First-principles data

Ge dangling bond backed by two Si and one Ge near the interface of SiO$_2$ on relaxed Si$_{0.5}$Ge$_{0.5}$(001), 0.5 Å into the Si0.5Ge0.5 from interface 2, total charge 0, reaction: Ge-H + NH3 → Ge-NH2 + H2 by r²SCAN (remark: one path at one site in one model; an end point may not be fully relaxed; not checked against measurements) -> energy of the transition state relative to the neutral passivated site alone and NH3 in the gas 1.44 eV, energy of the final state relative to the neutral passivated site alone and NH3 in the gas 1.19 eV